First-principles data

compound, symmetry, system, measured, theory, result
Zr3AgZn2, "P4mm, tetragonal", -, -, r2SCAN, mean density of states in a window of roughly ±0.2 eV centred on EF 0.561 states/eV per atom; direction-averaged ωp 3.244 eV; in-plane Drude plasma frequency 3.421 eV; Drude plasma frequency for light polarized along c 2.858 eV; orientation-averaged ρλ product 21.59 10⁻¹⁶ Ω m²; (ρλ)_ab 18.71 10⁻¹⁶ Ω m²
C54 TiSi2, "Fddd, orthorhombic", "biaxially strained by +2% in the (010) plane, cell otherwise fixed", unstrained TiSi2 (Fddd): plasma energy 4.2 eV (optical), PBEsol, mean density of states in a window of roughly ±0.2 eV centred on EF 0.383 states/eV per atom; direction-averaged ωp 5.006 eV; orientation-averaged ρλ product 12.44 10⁻¹⁶ Ω m²; strain energy 15.35 meV atom⁻¹; mean in-plane stress (negative in compression) 8.415 GPa
Hf2VN3, "Immm, orthorhombic", -, -, r2SCAN, mean density of states in a window of roughly ±0.2 eV centred on EF 0.184 states/eV per atom; near-EF spin polarization -19.62 %; max. atomic spin moment ms 1.984 μ_B
FeB-type HfSi, -, -, -, LDA, mean density of states in a window of roughly ±0.2 eV centred on EF 0.232 states/eV per atom
TiNi5Sb, "P4/mmm, tetragonal", -, -, r2SCAN, mean density of states in a window of roughly ±0.2 eV centred on EF 0.607 states/eV per atom
CoMo3, Immm, "+1% uniaxial strain along [001], other dimensions held", -, HSE06, mean density of states in a window of roughly ±0.2 eV centred on EF 0.525 states/eV per atom; near-EF spin polarization 1.02 %; max. atomic spin moment ms 2.139 μ_B
AuSn2, Pnnm, -, -, HSE06, mean density of states in a window of roughly ±0.2 eV centred on EF 0.251 states/eV per atom
CaZnN, "P42/mmc, tetragonal", -, -, HSE06, mean density of states in a window of roughly ±0.2 eV centred on EF 0.351 states/eV per atom
W2TiC3, "I4/mmm, tetragonal", -, -, PBEsol, mean density of states in a window of roughly ±0.2 eV centred on EF 0.404 states/eV per atom; Voigt–Reuss–Hill shear modulus 207.9 GPa; VRH Young's modulus 518.9 GPa; elastic modulus C11 636.2 GPa; elastic modulus C12 284.6 GPa; elastic modulus C13 123.8 GPa
AgGa2Ge, P4/mmm, -, -, MS-B86bl, mean density of states in a window of roughly ±0.2 eV centred on EF 0.364 states/eV per atom
NiAs-type AlAs, "P63/mmc, hexagonal", under biaxial strain of -2.4% in the (0001) plane, -, optB88-vdW, mean density of states in a window of roughly ±0.2 eV centred on EF 0.254 states/eV per atom; Fermi-surface average of vF 5.662 10⁵ m/s; mean in-plane stress (negative in compression) -3.806 GPa
ScLiGaAl, "Pmmm, orthorhombic", -, -, MS-PBEl, mean density of states in a window of roughly ±0.2 eV centred on EF 0.463 states/eV per atom; Fermi-surface average of vF 5.431 10⁵ m/s
AgAuO2, "Pmmm, orthorhombic", -, -, OFR2, mean density of states in a window of roughly ±0.2 eV centred on EF 0.261 states/eV per atom; Fermi-surface average of vF 3.128 10⁵ m/s
FeNiF6, "R-3, rhombohedral", -, -, PBEsol, mean density of states in a window of roughly ±0.2 eV centred on EF 0.724 states/eV per atom; near-EF spin polarization 99.93 %; Voigt–Reuss–Hill shear modulus 33.88 GPa; VRH Young's modulus 74.96 GPa; elastic modulus C11 64.76 GPa; elastic modulus C12 -11.59 GPa
Al3Ni2, Immm, -, -, r²SCAN+rVV10, mean density of states in a window of roughly ±0.2 eV centred on EF 0.416 states/eV per atom
LaScAsTe, "R3m, rhombohedral", -, -, OFR2, mean density of states in a window of roughly ±0.2 eV centred on EF 0.682 states/eV per atom; Fermi-surface average of vF 2.860 10⁵ m/s